SevenNet-l3i5 (machine-learned potential) predicts that Hf4N2SnZn in #187 has a formation enthalpy of -1.08 eV per atom.